First-principles data

Within r²SCAN, Cd3O2S (Cc) is found to have a density of 5.91 g/cm³, an energy above competing phases of 88 meV/atom and a cohesive energy of 2.99 eV/atom.